Computed values

Si(100)-(2×1):H,OH (one of each per dimer, OH at the same end of every dimer in a row), band of the bend of SiH bonded to three Si (2 modes per cell) at the reacting site after the step O-H* + HfCl4 → O-HfCl3* + HCl, lateral cell size 1.2 nm² by GGA-PBEsol (remark: not checked against measurements; the product may have lower forms; rough, from few k-points) -> in-plane IR intensity per cell (x + y) 490 km/mol
α-cristobalite SiO2(101) with a surface NH2 density of 4.9 nm⁻², band of the rock of NH2 bonded to Si (mixed with the Si-N stretch of NH2 bonded to Si; motion of the slab's own bonds; 8 modes per cell) at the reacting site before the step N-H* + HfCl4 → N-HfCl3* + HCl, lateral cell size 1.6 nm² by HSE06-D3(BJ) (remark: not checked against measurements; one of several forms of this termination) -> infrared intensity per cell for polarization perpendicular to the surface 21 km/mol